Simulation summary

We ran DFT (PBE) on monoclinic Pd7Se2 (P2_1/c, monoclinic) (biaxially strained by -2.4% in the (010) plane) and found that its density of states within about 0.4 eV of the Fermi energy is 0.573 states/eV per atom.
We ran r²SCAN+rVV10 on TaWS2Se2 (P3m1) (+1.5% biaxial strain in the (0001) plane) and found that its density of states within about 0.4 eV of the Fermi energy is 0.325 states/eV per atom.
When tetragonal MnFe2Ni9 (P4/mmm, tetragonal) is calculated with DFT (PBE), the density of states within about 0.4 eV of the Fermi energy is 0.827 states/eV per atom, the near-EF spin polarization is -36.02 % and the largest single-site spin moment (m_max) is 3.248 μ_B.
When monoclinic HfZrTiN3 (C2/m, monoclinic) (biaxially strained by +1% in the (001) plane) is calculated with DFT (r2SCAN), the density of states within about 0.4 eV of the Fermi energy is 0.307 states/eV per atom, the strain energy per atom is 3.201 meV per atom and the mean biaxial stress (tension positive) is 4.716 GPa.
When monoclinic Sn4SSe6Te (Pm, monoclinic) (at the lattice parameters of Mo4SSe6Te) is calculated with PBE+D3(BJ), the density of states within about 0.4 eV of the Fermi energy is 0.450 states/eV per atom.
We ran DFT (PBE) on TlTe (I4/mcm) (+2% biaxial strain in the (100) plane) (remark: doubtful) and found that its density of states within about 0.4 eV of the Fermi energy is 0.286 states/eV per atom and its strain energy per atom is 3.727 meV per atom.
When rhombohedral Pd4Se3S5 (R3, rhombohedral) is calculated with DFT (PBEsol), the density of states within about 0.4 eV of the Fermi energy is 0.579 states/eV per atom.
We ran rSCAN on ZrTiVN3 (P-3m1) (P-3m1 order with 0% unlike pairs) and found that its density of states within about 0.4 eV of the Fermi energy is 0.534 states/eV per atom.